Simulation summary

| compound | space group | functional | formation energy [eV per atom] | measured |
|---|---|---|---|---|
| CsRb2In6 | I4/mmm | DFT-r2SCAN | -0.2 | - |
| FeTa3N6 | P1 | DFT-r2SCAN | -1.0 | - |
| HfN | R-3m | DFT-PBEsol | -1.9 | HfN (cubic, Fm-3m): formation enthalpy = -1.913 eV/atom |
| SrCu4As2 | R-3m | DFT-r2SCAN | -0.4 | - |